Calculated properties

An O atom (bonded to 1 Ga and 2 Zn; 3.07 Å from the defect) at interstitial H (charge +1; as a hydroxyl; nearest metals Zn at 2.6 Å, Ga at 2.7 Å, In at 2.7 Å, Zn at 2.7 Å and Zn at 2.8 Å) in amorphous InGaZnO4 quenched at 270 K/ps was studied in r²SCAN (remark: not checked against measurements; a learned potential made the glass; without the cell's charged background, about 0.2 eV higher per unit of positive charge; with the core hole its sign may differ), where its initial-state O 1s binding-energy shift (relative to its element's mean in the defect-free film) equals -0.49 eV and its initial-state O 1s binding-energy shift (relative to the same atom without the defect) equals -0.08 eV.

An O atom (bonded to 1 In and 3 Zn; 2.61 Å from the defect) at interstitial H (charge -1; as H on metal; nearest metals Zn at 1.6 Å, Zn at 1.7 Å, Zn at 2.6 Å, Zn at 2.6 Å and Zn at 2.8 Å) in a-InZnO (In:Zn = 1:3) was studied in LAK on r2SCAN geometries (remark: such values missed their lab check; a learned potential made the glass; usually not the lowest form at this charge; includes a lasting rearrangement of the glass; the sign means little, as η is near 1), where its quadrupole coupling C_Q of ¹⁷O equals 1.75 MHz.

The reaction O-H* + Hf(NMe2)4 → O-Hf(NMe2)3* + HNMe2 (Hf(NMe2)4 = tetrakis(dimethylamido)hafnium) at a full inhibitor layer of pivalic acid (bound by tBuCOOH + OH* → C5H9O2* + H2O; 2.8 per nm²) on amorphous SiO2 with 4.1 OH per nm² (1.45 nm² cell) was studied in rev-vdW-DF2//r2SCAN+rVV10 (remark: not checked against measurements; one patch of a glass that a learned potential made; the slab has a lower form), where its reaction energy (from the separated reactants to the adsorbed products) equals -0.21 eV and its reaction energy (from the separated reactants to the separated products) equals -1.00 eV.

the HF-aided reaction of liquid water with SiH2(SiH3)-Cl (a cluster model of silicon after a halogen etch) that breaks the Si-Cl bond (3 further explicit waters, etchant at 1 mol/L, associative path) was studied in ωB97M-V/SMD//B3LYP-D4 (remark: this method missed its lab check; rough, as its top isn't a saddle), where its gas-phase electronic part of the Gibbs energy barrier at 25 °C equals 19.1 kJ/mol, its continuum solvation part of the Gibbs energy barrier at 25 °C equals -34.4 kJ/mol, its zero-point part of the Gibbs energy barrier at 25 °C equals 3.3 kJ/mol, its thermal enthalpy part of the Gibbs energy barrier at 25 °C equals 3.9 kJ/mol and its entropic (-TΔS) part of the Gibbs energy barrier at 25 °C equals 41.6 kJ/mol.

Within r²SCAN, an extra Mo atom in amorphous La2O3 (charge +4, mean over cells' lowest sites) (remark: a learned potential made the glass) is found to have a Bader charge of Mo of 2.19 e and a net spin moment of 2 μB.

Within RPBE, Sb_3 cluster on bare TaN(100) with a distorted cubic structure of the substrate (lowest form found, unreacted with the surface) (remark: the same calculation in r2SCAN+rVV10 missed its lab check; a soft, vacancy-free slab, unlike the real crystal) is found to have a binding energy per atom against isolated adatoms (positive if bound) of 0.53 eV, an energy to detach one atom as an isolated adatom of 0.61 eV and a binding energy per atom against free atoms (positive if bound) of 2.73 eV.

Within transition-state theory on rev-vdW-DF2//r2SCAN+rVV10, the reaction Si2H6(g) → SiH3* + SiH3* (dissociative adsorption; the two halves go to facing atoms of two dimer rows) at whichever two nearby dimer atoms give the lowest path (bare Si and bare Si) on clean Si(001)-2×1 with a lateral cell of four dimers (1.18 nm² cell) (remark: r2SCAN+rVV10 missed its lab check on barriers; a spin crossing wasn't calculated; a state with two lone dangling bonds may have a lower, spin-polarized form) is found to have a log10 of the rate of crossing the barrier in s⁻¹ (from the gas at 1 Torr, per free site, 400 °C) of 2.3, a log10 of the rate of crossing the barrier in s⁻¹ (from the gas at 1 Torr, per free site, 600 °C) of 2.3, a log10 of the rate of crossing the barrier in s⁻¹ (from the gas at 1 Torr, per free site, 800 °C) of 2.3, a log10 of the rate of crossing the barrier in s⁻¹ (from the gas at 1 Torr, per free site, 1000 °C) of 2.3, a log10 of the rate constant of crossing the barrier in s⁻¹ (from the adsorbed state, 400 °C) of 9.0 and a log10 of the rate constant of crossing the barrier in s⁻¹ (from the adsorbed state, 600 °C) of 9.8.

Within ωB97M-V//ωB97X-D3(BJ), the reaction YCl3(AsH3)⁺(g) → YCl3(g) + AsH3⁺(g) (remark: not checked against measurements) is found to have a dissociation energy at 0 K of 0.78 eV.

the dissociation of adsorbed BHOH into adsorbed BOH and H on Ru(0001) was studied in RPBE//rev-vdW-DF2 (remark: not checked against measurements; a bond is so stretched that an adsorbate may be little more than its pieces), where its reaction energy (each species adsorbed separately) equals -0.16 eV.

the unimolecular decomposition of ReOF4(g) to ReOF3(g) and F(g) was studied in B2GP-PLYP-D3(BJ)//ωB97X-D3(BJ) (remark: not checked against measurements), where its bond dissociation energy at 0 K equals 4.75 eV.

The reaction P-O + NH3 → P-NH2 + H-O of one molecule with one P-O bond in PSG with a cation fraction P/(P + Si) of 1/9 (model Si32P4O74) (at one 1.59 Å bond picked for a low transition state, with the attacked P bonded to 4 O, and the leaving O to 2 P at an angle of 132° to the bond) was studied in transition-state theory on r2SCAN+rVV10 (remark: not checked against measurements; the glass is a bond-switching model; the highest of 2 saddles; rough, as the saddle's unstable mode wasn't resolved; a higher saddle may lie on the way; no tunnelling or back reaction), where its log10 of the prefactor in s⁻¹ (including the zero-point term, 25 °C) equals 11.1, its log10 of the rate constant in s⁻¹ (once the molecule is beside the bond, 400 °C) equals 0.8, its log10 of the rate per bond in s⁻¹ (in equilibrium with the gas at 1 bar, 400 °C) equals -4.2, its log10 of the prefactor in s⁻¹ (including the zero-point term, 400 °C) equals 11.3, its log10 of the rate constant in s⁻¹ (once the molecule is beside the bond, 900 °C) equals 5.3 and its log10 of the rate per bond in s⁻¹ (in equilibrium with the gas at 1 bar, 900 °C) equals -0.5.

nitrogen diffusion from below toward the Mo(111) surface (1.9 N atoms/nm², from its most stable site 2.15 to 4.3 Å deep to that up to 2.15 Å deep) was studied in RPBE + harmonic transition-state theory on rescaled rev-vdW-DF2 geometries and vibrations, where its log10 of the rate constant in s⁻¹ (200 °C) equals 1.3, its log10 of the rate constant in s⁻¹ (300 °C) equals 3.4 and its log10 of the rate constant in s⁻¹ (400 °C) equals 4.8.

Within ωB97M(2)//PBE0-D3(BJ), the gas-phase reaction Al(NEt2)3 + H2S → Al(NEt2)2(SH) + HNEt2 (remark: not checked against measurements) is found to have a reaction enthalpy at 298 K of -32.3 kJ/mol.

Within HSE06 on r2SCAN geometries, the intrinsic stacking fault on (111) in AlAs (space group F-43m) (under 2% compressive biaxial strain in the plane) (remark: not checked against measurements) is found to have a fault energy of 14.8 mJ/m².

the gas-phase reaction InF3(thf) → InF3 + THF (thf: tetrahydrofuran) was studied in a collision-limit estimate on PBE0-D3(BJ) (remark: not checked against measurements), where its log10 of an upper bound on the high-pressure rate constant in s⁻¹ (200 °C) equals 4.4, its log10 of an upper bound on the high-pressure rate constant in s⁻¹ (300 °C) equals 6.7 and its log10 of an upper bound on the high-pressure rate constant in s⁻¹ (400 °C) equals 8.3.

the reaction SiCH3* + H* → CH4* + Si* on Si-terminated hexagonal MoSi2(10-11) was studied in harmonic transition-state theory on rev-vdW-DF2 (remark: this method missed its lab check on barriers), where its log10 of the forward rate constant in s⁻¹ (200 °C, per site at unit coverages) equals -8.9, its log10 of the forward rate constant in s⁻¹ (300 °C, per site at unit coverages) equals -5.0, its log10 of the forward rate constant in s⁻¹ (400 °C, per site at unit coverages) equals -2.3 and its log10 of the backward rate constant in s⁻¹ (300 °C, per site at unit coverages) equals -3.1.